formula	space group	case	functional	remark	¹¹⁵In isotropic hyperfine constant [MHz]	axial hyperfine parameter b for indium-115 (with A∥ = a + 2b) [MHz]
InGaZnO4	P2/m	N on O's site next to a vacancy of In, Ga and Zn ordered in rows, charge 0, spin 1, on the In site with 6 O at a mean 2.19 Å and the O site with 1 Ga and 3 In at a mean 2.15 Å, about C1 symmetry, nucleus: In with 5 O at 2.09 to 2.26 Å and 1 N at 2.45 Å, 2.45 Å from the atom with the most spin	DD-PBE0 on HSE06 geometries	the isotropic part lacks core polarization	97.6	10.7
cubic indium(III) oxide	-	Mn dopant on an In site (Mn_In), charge 0, spin 2, on the In site with 6 O at a mean 2.19 Å, about C2 symmetry, nucleus: In with 6 O at 2.14 to 2.25 Å, 3.39 Å from the atom with the most spin, mean of 2 alike	PBEsol on HSE06 geometries	the isotropic part lacks core polarization	27.2	0.54